Crystal, System, Theory, Remark, Result
gas-phase reaction VF4 + H2O → VF3(OH) + HF, -, ωB97M-V//PBE0-D3(BJ), not checked against measurements; the saddle lies below the separated products; the barrier from the reactants' complex may be much higher, "single-step enthalpy barrier at 298 K from separated reactants 20.8 kJ mol⁻¹; apparent Gibbs free energy barrier of the single step at 298 K and 1 bar, relative to infinitely separated reactants 66 kJ mol⁻¹; apparent Gibbs free energy barrier of the single step at 500 K and 1 bar, relative to infinitely separated reactants 96 kJ mol⁻¹; apparent Gibbs free energy barrier of the single step at 700 K and 1 bar, relative to infinitely separated reactants 126 kJ mol⁻¹"
the gas-phase silylation SiH3N(CH3)2 + SiH4 → CH3N(CH3)SiH2SiH3 + H2, -, ωB97M-V//ωB97X-D3(BJ), not checked against measurements, "Δ‡H at 298 K (singlet PES, referenced to separated reactants) 231.8 kJ mol⁻¹"
gas-phase reaction SiEt(OMe)3 → SiH(OMe)3 + C2H4, -, r2SCAN-D4//PBE0-D3(BJ), not checked against measurements, one-step activation enthalpy at 298 K 326.7 kJ mol⁻¹
gas-phase reaction Te(OiPr)2 + NH3 → Te(NH2)(OiPr) + iPrOH, -, ωB97M(2)//PBE0-D3(BJ), not checked against measurements; the barrier from the reactants' complex may be much higher, single-step enthalpy barrier at 298 K from separated reactants 84.5 kJ mol⁻¹
RhCl3 + Zn(C2H5)2 → Rh(C2H5)Cl2 + Zn(C2H5)Cl (gas-phase ligand exchange), -, PW6B95-D3(BJ)//ωB97X-D3(BJ), not checked against measurements; a ground state's spin is unsure, "Δ‡H at 298 K (singlet PES, referenced to separated reactants) -32.0 kJ mol⁻¹"
the gas-phase reaction Pt(MeCp)(CH3)3 → Pt(MeCp)(CH3) + C2H6, -, ωB97M-V//PBE0-D3(BJ), this method missed its lab check on main-group barriers, "ΔH‡(298 K), single step 191.5 kJ mol⁻¹"
Al(CH3)3 + Si2H6 → AlH(CH3)2 + CH3SiH2SiH3 (gas-phase ligand exchange), -, PBE0-D3(BJ)//ωB97X-D3(BJ), not checked against measurements, "Δ‡H at 298 K (singlet PES, referenced to separated reactants) 71.2 kJ mol⁻¹"
gas-phase reaction In(NEt2) → InH + EtN=CHMe, -, CCSD(T)//PBE0-D3(BJ), not checked against measurements; the saddle lies below the separated products, one-step activation enthalpy at 298 K 119.8 kJ mol⁻¹
gas-phase reaction In(vinyl)Cl2 → InHCl2 + C2H2, -, PBE0-D3(BJ), not checked against measurements, one-step activation enthalpy at 298 K 259.5 kJ mol⁻¹; one-step entropy change on activation at 298 K and 1 bar -4 J/(mol K)
gas-phase conversion of RhCl(CO)2 to Rh(SiH3)(CO)2 via silylation by SiH4 with release of HCl, -, r2SCAN-D4//ωB97X-D3(BJ), not checked against measurements; the saddle lies below the separated products, "Δ‡H at 298 K (singlet PES, referenced to separated reactants) -0.6 kJ mol⁻¹"
gas-phase reaction Rh(CH2CHCH2)(CO)2 + CH3OH → Rh(CH3O)(CO)2 + CH3CHCH2, -, PBE0-D3(BJ)//ωB97X-D3(BJ), the same calculation in ωB97M-V missed its lab check on activation energies; the saddle lies below the separated products, "Δ‡H at 298 K (singlet PES, referenced to separated reactants) 46.5 kJ mol⁻¹"
gas-phase reaction Co(acac)3 + H2O → Co(OH)(acac)2 + Hacac, acac: acetylacetonato, ωB97M(2)//ωB97M-V, not checked against measurements; the saddle lies below the separated products; the products need a change of spin; the barrier from the reactants' complex may be much higher, single-step enthalpy barrier at 298 K from separated reactants 112.9 kJ mol⁻¹
addition MoO2I2(g) + SiH4(g) → Mo(SiH3O)(OH)I2(g), -, CCSD(T)//ωB97X-D3(BJ), "not checked against measurements; its basis overbinds saddles with such heavy atoms, so the barrier is probably too low", "Δ‡H at 298 K (singlet PES, referenced to separated reactants) 167.2 kJ mol⁻¹"
the gas-phase reaction SiBr3CH3 → SiBr2CH2 + HBr, -, CCSD(T)//PBE0-D3(BJ), the same calculation in ωB97M-V missed its lab check on main-group barriers, "ΔH‡(298 K), single step 330.2 kJ mol⁻¹"
gas-phase reaction SiCl(CH3)3 + SiH3NHSiH3 → Si(CH3)3(N(SiH3)2) + HCl, second reactant: a molecular model of an imide bridge; surface modeled: silicon nitride, PW6B95-D3(BJ)//ωB97X-D3(BJ), not checked against measurements, "Δ‡H at 298 K (singlet PES, referenced to separated reactants) 115.8 kJ mol⁻¹"
gas-phase silylation reaction Nb(N(CH3)2)5 + SiH4 → Nb(N(CH3)2)4(SiH3) + HN(CH3)2, -, r2SCAN-D4//ωB97X-D3(BJ), not checked against measurements, "Δ‡H at 298 K (singlet PES, referenced to separated reactants) 110.7 kJ mol⁻¹"
gas-phase protolysis Rh(acac)3 + CH3OH → Rh(CH3O)(acac)2 + Hacac, "Hacac: acetylacetone (enol), acac: acetylacetonate", PBE0-D3(BJ)//ωB97X-D3(BJ), the same calculation in ωB97M-V missed its lab check on activation energies; the saddle lies below the separated products, "Δ‡H at 298 K (singlet PES, referenced to separated reactants) 68.5 kJ mol⁻¹"
gas-phase insertion pathway from SiH2Cl2 + SiH2 to SiH2ClSiH2Cl, -, ωB97M-V//ωB97X-D3(BJ), this method missed its lab check on activation energies, "Δ‡H at 298 K (singlet PES, referenced to separated reactants) -31.3 kJ mol⁻¹"
gas-phase abstraction Ta((CH3)3CN)(N(CH3)2)3 + H → Ta((CH3)3CN)(CH3NCH2)(N(CH3)2)2 + H2, -, PW6B95-D3(BJ)//ωB97X-D3(BJ), the same calculation in ωB97M-V missed its lab check on activation energies, "ΔH‡ (298 K, doublet path, vs. separated reactants) 5.1 kJ mol⁻¹"
gas-phase reaction LiEt → LiH + C2H4, -, ωB97M(2)//PBE0-D3(BJ), not checked against measurements; the saddle lies below the separated products, one-step activation enthalpy at 298 K 78.9 kJ mol⁻¹
gas-phase silylation Co(tmeda)Cl2 + Si2H6 → Co(tmeda)(SiH3)Cl + SiH3Cl, tmeda: tetramethylethylenediamine, PW6B95-D3(BJ)//ωB97X-D3(BJ), not checked against measurements, "Δ‡H at 298 K (quartet path, vs. separated reactants) 108.4 kJ mol⁻¹"
the gas-phase reaction Si(CH3)3(OCH3) + Si(OH)(OSiH3)3 → Si(CH3)3(OSi(OSiH3)3) + CH3OH, second reactant: a molecular model of a lone silanol; surface modeled: silica, PBE0-D3(BJ)//ωB97X-D3(BJ), not checked against measurements, "Δ‡H at 298 K (singlet PES, referenced to separated reactants) 84.9 kJ mol⁻¹"
gas-phase reaction In(OEt)3 + NH3 → In(NH2)(OEt)2 + EtOH, -, CCSD(T)//PBE0-D3(BJ), not checked against measurements; the saddle lies below the separated products; the reactants first form a complex; the barrier from the reactants' complex may be much higher, single-step enthalpy barrier at 298 K from separated reactants -39.2 kJ mol⁻¹
gas-phase reaction Zr(NMe2)3(NEtMe) → Zr(NHMe)(NMe2)3 + C2H4, -, PBE0-D3(BJ), not checked against measurements, one-step activation enthalpy at 298 K 266.7 kJ mol⁻¹; one-step entropy change on activation at 298 K and 1 bar -1 J/(mol K)
gas-phase reaction Al(CH3O)Cl2 → AlHCl2 + HCHO, -, CCSD(T)//PBE0-D3(BJ), the same calculation in ωB97M-V missed its lab check on main-group barriers; the saddle lies below the separated products, "ΔH‡(298 K), single step 185.1 kJ mol⁻¹"
the gas-phase silylation TaF5 + SiHCl3 → Ta(SiCl3)F4 + HF, -, CCSD(T)//ωB97X-D3(BJ), "not checked against measurements; the saddle lies below the separated products; its basis overbinds saddles with such heavy atoms, so the barrier is probably too low", "Δ‡H at 298 K (singlet PES, referenced to separated reactants) 179.5 kJ mol⁻¹"
the gas-phase reaction MoO2Cl2 + C6H5OH → MoO(OC6H5)(OH)Cl2, "second reactant: a molecular model of a phenolic hydroxyl; surface modeled: an oxidised carbon mask, or a resist", ωB97M-V//ωB97X-D3(BJ), not checked against measurements, "Δ‡H at 298 K (singlet PES, referenced to separated reactants) 73.8 kJ mol⁻¹"
gas-phase reaction SiI4 + HF → SiFI3 + HI, -, PBE0-D3(BJ), not checked against measurements; the barrier from the reactants' complex may be much higher, "single-step enthalpy barrier at 298 K from separated reactants 118.7 kJ mol⁻¹; activation entropy at 298 K and 1 bar for a single step, relative to separated reactants -120 J/(mol K)"
gas-phase reaction CoCp(CO)2 + C6H5OH → Co(OC6H5)(CO)2 + CpH, "second reactant: a molecular model of a phenolic hydroxyl; surface modeled: an oxidised carbon mask, or a resist", PW6B95-D3(BJ)//ωB97X-D3(BJ), not checked against measurements; the saddle lies below the separated products, activation enthalpy at 298 K relative to the separated reactants on the triplet surface 97.6 kJ mol⁻¹
gas-phase reaction AlH2Br → AlH + HBr, -, rev-vdW-DF2//PBE0-D3(BJ), the same calculation in ωB97M-V missed its lab check on main-group barriers; the saddle lies below the separated products, "ΔH‡(298 K), single step 234.9 kJ mol⁻¹"
gas-phase reaction SiH2Cl2 + H2O → SiHCl2(OH) + H2, -, r2SCAN-D4//PBE0-D3(BJ), not checked against measurements; the barrier from the reactants' complex may be much higher, single-step enthalpy barrier at 298 K from separated reactants 117.6 kJ mol⁻¹
gas-phase oxidative addition Ru(C2H5)Cp(CO) + SiH4 → RuH(C2H5)(SiH3)Cp(CO), -, PW6B95-D3(BJ)//ωB97X-D3(BJ), "the same calculation in ωB97M-V missed its lab check on activation energies; part of the path wasn't followed, so the barrier may be higher", "Δ‡H at 298 K (singlet PES, referenced to separated reactants) 45.8 kJ mol⁻¹"